With r²SCAN, we obtain for olivine-type ErNaGeO₄ a Ge quadrupolar coupling constant CQ (absolute value) of 29.2 MHz and a frequency of the uppermost Ge NQR line of 4.51 MHz.

With r2SCAN+U+rVV10, we obtain for NiNpCl6 [P-31m] a Cl quadrupolar coupling constant CQ (absolute value) of 16.8 MHz and a frequency of the uppermost Cl NQR line of 9.11 MHz.

With r²SCAN, we obtain for AlZnNb [Imma] a Zn quadrupolar coupling constant CQ (absolute value) of 4.00 MHz, a frequency of the uppermost Zn NQR line of 1.14 MHz, a principal EFG component Vzz at the Al site of 0.67 ×10²¹ V/m², a ηQ(Al) of 0.03, an Al quadrupolar coupling constant CQ (absolute value) of 2.37 MHz and a frequency of the uppermost Al NQR line of 0.712 MHz.

With r2SCAN+rVV10, we obtain for PaOBrCl [R3m] a Br quadrupolar coupling constant CQ (absolute value) of 48.0 MHz, a frequency of the uppermost Br NQR line of 24.0 MHz, a principal EFG component Vzz at the Cl site of 1.67 ×10²¹ V/m², a ηQ(Cl) of 0.00, a Cl quadrupolar coupling constant CQ (absolute value) of 3.30 MHz and a frequency of the uppermost Cl NQR line of 1.65 MHz.

Calculations on ScCaBO₄ [P2₁/m] with r²SCAN yield a Sc quadrupolar coupling constant CQ (absolute value) of 21.6 MHz, a frequency of the uppermost Sc NQR line of 4.27 MHz, a principal EFG component Vzz at the B site of 0.085 ×10²¹ V/m², a ηQ(B) of 0.92, a B quadrupolar coupling constant CQ (absolute value) of 0.083 MHz and a frequency of the uppermost B NQR line of 0.047 MHz.

Calculations on ZnMnCr₂ [P4mm] with r²SCAN yield a Zn quadrupolar coupling constant CQ (absolute value) of 7.61 MHz and a frequency of the uppermost Zn NQR line of 2.28 MHz.

Calculations on SrB2S4 [I4/m] with r²SCAN yield a B quadrupolar coupling constant CQ (absolute value) of 0.022 MHz, a frequency of the uppermost B NQR line of 0.011 MHz, a principal EFG component Vzz at the S site of -11.0 ×10²¹ V/m², a ηQ(S) of 0.65, a S quadrupolar coupling constant CQ (absolute value) of 18.5 MHz and a frequency of the uppermost S NQR line of 9.90 MHz.

With r2SCAN+rVV10, we obtain for Ga₂MnSe₄ [P4̄2m] a Ga quadrupolar coupling constant CQ (absolute value) of 2.74 MHz, a frequency of the uppermost Ga NQR line of 1.45 MHz, a principal EFG component Vzz at the Se site of -22.8 ×10²¹ V/m² and a ηQ(Se) of 0.60.

Calculations on V₂TiSrO₈ [P3̄m1] with r²SCAN yield a Ti quadrupolar coupling constant CQ (absolute value) of 12.8 MHz, a frequency of the uppermost Ti NQR line of 2.75 MHz, a principal EFG component Vzz at the V site of 0.146 ×10²¹ V/m², a ηQ(V) of 0.00, a V quadrupolar coupling constant CQ (absolute value) of 0.184 MHz and a frequency of the uppermost V NQR line of 0.039 MHz.

With r2SCAN+rVV10, we obtain for C10H14ClMnN5O5 [P-1] a Cl quadrupolar coupling constant CQ (absolute value) of 8.35 MHz and a frequency of the uppermost Cl NQR line of 4.25 MHz.

With r2SCAN+U, we obtain for NiMg₁₄SrO₁₆ [P4/mmm] a Ni quadrupolar coupling constant CQ (absolute value) of 11.5 MHz and a frequency of the uppermost Ni NQR line of 5.76 MHz.

Calculations on Co₂CrCa₄C₅ [C2/m] with r²SCAN yield a Co quadrupolar coupling constant CQ (absolute value) of 82.3 MHz and a frequency of the uppermost Co NQR line of 17.6 MHz.

With r2SCAN+U+rVV10, we obtain for CuMnBr5 [C2/c] a Mn quadrupolar coupling constant CQ (absolute value) of 11.3 MHz and a frequency of the uppermost Mn NQR line of 3.08 MHz.

Calculations on Sr2GaSnBi [Pmmn] with r2SCAN+rVV10 yield a Bi quadrupolar coupling constant CQ (absolute value) of 561 MHz and a frequency of the uppermost Bi NQR line of 92.0 MHz.

With r²SCAN, we obtain for LiLaPH [P4/nmm] a La quadrupolar coupling constant CQ (absolute value) of 58.0 MHz, a frequency of the uppermost La NQR line of 12.4 MHz, a principal EFG component Vzz at the P site of 2.33 ×10²¹ V/m², a ηQ(P) of 0.00 and a principal EFG component Vzz at the H site of 0.00 ×10²¹ V/m².

Calculations on Ni2RhZnN [P4/mmm] with r²SCAN yield a N quadrupolar coupling constant CQ (absolute value) of 0.431 MHz and a frequency of the uppermost N NQR line of 0.324 MHz.

With r²SCAN, we obtain for HfIrAl2 [Cmcm] an Al quadrupolar coupling constant CQ (absolute value) of 6.12 MHz and a frequency of the uppermost Al NQR line of 1.82 MHz.

Calculations on Zn₄MgSc₂Ca [R3̄m] with r²SCAN yield a Sc quadrupolar coupling constant CQ (absolute value) of 2.77 MHz, a frequency of the uppermost Sc NQR line of 0.594 MHz, a principal EFG component Vzz at the Mg site of 0.13 ×10²¹ V/m², a ηQ(Mg) of 0.00, a Mg quadrupolar coupling constant CQ (absolute value) of 0.616 MHz and a frequency of the uppermost Mg NQR line of 0.185 MHz.

Calculations on Bi₂Ba₃Na₃As [P6̄2m] with r2SCAN+rVV10 yield a Ba quadrupolar coupling constant CQ (absolute value) of 39.1 MHz, a frequency of the uppermost Ba NQR line of 19.6 MHz, a principal EFG component Vzz at the Bi site of -14.3 ×10²¹ V/m², a ηQ(Bi) of 0.00, a Bi quadrupolar coupling constant CQ (absolute value) of 146 MHz and a frequency of the uppermost Bi NQR line of 24.3 MHz.

With r²SCAN, we obtain for Be₂BO₃F [R3̄c] a B quadrupolar coupling constant CQ (absolute value) of 2.56 MHz, a frequency of the uppermost B NQR line of 1.28 MHz, a principal EFG component Vzz at the O site of 6.20 ×10²¹ V/m², a ηQ(O) of 0.63, an O quadrupolar coupling constant CQ (absolute value) of 3.84 MHz and a frequency of the uppermost O NQR line of 1.08 MHz.

Calculations on C₆H₄Cl₅NSTe₂ [P1̄] with r2SCAN+rVV10 yield a S quadrupolar coupling constant CQ (absolute value) of 16.3 MHz and a frequency of the uppermost S NQR line of 8.31 MHz.

Calculations on SrCa3N [P21/c] with r2SCAN+rVV10 yield a N quadrupolar coupling constant CQ (absolute value) of 0.952 MHz and a frequency of the uppermost N NQR line of 0.927 MHz.

Calculations on Ga₂ZnRh₃ [P3̄m1] with r²SCAN yield a Ga quadrupolar coupling constant CQ (absolute value) of 2.14 MHz and a frequency of the uppermost Ga NQR line of 1.07 MHz.

Calculations on Zr₃Ag₂OF₁₂ [R3̄m] with r²SCAN yield an O quadrupolar coupling constant CQ (absolute value) of 0.105 MHz and a frequency of the uppermost O NQR line of 0.031 MHz.

Calculations on AlAuMg [Pnma] with r²SCAN yield an Al quadrupolar coupling constant CQ (absolute value) of 3.83 MHz and a frequency of the uppermost Al NQR line of 1.12 MHz.

With r2SCAN+rVV10, we obtain for VAsTe₄ [C2/m] an As quadrupolar coupling constant CQ (absolute value) of 41.8 MHz and a frequency of the uppermost As NQR line of 23.5 MHz.

Calculations on Nb₂TiP [Cmcm] with r²SCAN yield a Nb quadrupolar coupling constant CQ (absolute value) of 29.5 MHz, a frequency of the uppermost Nb NQR line of 4.58 MHz, a principal EFG component Vzz at the P site of 2.06 ×10²¹ V/m² and a ηQ(P) of 0.05.

Calculations on C₅H₉ClI₅N₅O [P1̄] with r2SCAN+rVV10 yield a Cl quadrupolar coupling constant CQ (absolute value) of 5.32 MHz and a frequency of the uppermost Cl NQR line of 2.71 MHz.

With r²SCAN, we obtain for titanite-type TaAlCaO₅ an Al quadrupolar coupling constant CQ (absolute value) of 3.12 MHz, a frequency of the uppermost Al NQR line of 0.855 MHz, a principal EFG component Vzz at the Ta site of 12.4 ×10²¹ V/m², a ηQ(Ta) of 0.14, a Ta quadrupolar coupling constant CQ (absolute value) of 948 MHz and a frequency of the uppermost Ta NQR line of 203 MHz.

With r2SCAN+rVV10, we obtain for KCuCdS2 [P2/c] a S quadrupolar coupling constant CQ (absolute value) of 3.63 MHz and a frequency of the uppermost S NQR line of 1.85 MHz.

With r²SCAN, we obtain for CsHS2O6F2 [C2/c] a H quadrupolar coupling constant CQ (absolute value) of 0.038 MHz, a frequency of the uppermost H NQR line of 0.035 MHz, a principal EFG component Vzz at the S site of 9.09 ×10²¹ V/m², a ηQ(S) of 0.57, a S quadrupolar coupling constant CQ (absolute value) of 15.3 MHz and a frequency of the uppermost S NQR line of 8.03 MHz.

With r²SCAN, we obtain for ReLiNaCl₆ [P3̄1c] a Li quadrupolar coupling constant CQ (absolute value) of 0.012 MHz, a frequency of the uppermost Li NQR line of 0.006 MHz, a principal EFG component Vzz at the Re site of -0.23 ×10²¹ V/m², a ηQ(Re) of 0.07, a Re quadrupolar coupling constant CQ (absolute value) of 10.7 MHz and a frequency of the uppermost Re NQR line of 3.22 MHz.